Computed values

[r²SCAN+rVV10] α-cristobalite SiO2(101) slab bearing 4.9 single silanols (≡Si-OH) per square nanometer of surface, band of the bend of OH bonded to Si (mixed with the Si-O stretch of OH bonded to Si; the 3rd highest in wavenumber of 3 such; 2 modes per cell) at the reacting site after the step O-H* + Si(nPr)(OMe)3 → O-Si(OMe)3* + C3H8, cell area 1.6 nm² (remark: such values missed their lab check in r2SCAN+rVV10; the product may have lower forms): harmonic wave number of the lowest-energy mode in the band = 892 cm-1, highest harmonic normal-mode frequency within the band = 923 cm-1, harmonic wavenumber ν̃ probed by a surface-normal electric field = 922 cm-1, harmonic vibrational wavenumber for polarisation in the surface plane = 892 cm-1